compound; symmetry; system; experiment; method; remark; result
TaCuGaAl; Pmmm, No. 47; -; -; DFT (r2SCAN); -; density of states within about 0.4 eV of the Fermi level 0.237 states/eV per atom
KIO3; R3, No. 146; -; KIO3 (P1): optical gap = 4.02 eV (single crystal, 298 K, optical absorption edge); HISS; -; "theoretical widest gap near the Fermi level 5.035 eV; theoretical gap between filled and empty levels 5.035 eV"
Sc3RuPt2; -; (10-10) film, about 12 Å thick ({211} on the underlying cubic axes), with Cu for the outermost Pt; -; rVV10; doubtful; density of states within about 0.2 eV of the Fermi level 0.552 states/eV per atom
hexagonal perovskite Ba5Nb4O15; -; manganese-for-niobium substitution (3-fold site), substitution level 1/4; -; DFT (r2SCAN); doubtful; substitution energy 5.5 eV
BaCu2GaS4(100) surface; I-42m, No. 121; 12.7 Å thick layer; -; hybrid DFT (HSE06); doubtful: it includes the strain energy of another functional's geometry; surface energy 0.3 J/m²
Ti2AgAl3(010) surface; Cmmm, No. 65; 18.6 Å thick layer; -; DFT (r2SCAN); -; theoretical band gap 0.0 eV
Sc4CoPd2Zn; R-3m; neutral Sc vacancy (next to 3 Co, 4 Pd, 6 Sc and 1 Zn), 32-atom cell; -; r2SCAN+rVV10; -; density of states within about 0.4 eV of the Fermi level 0.576 states/eV per atom
Cu3In; I4/mmm; (100) surface, 7.6 Å film; -; BEEF-vdW; -; theoretical band gap 0.0 eV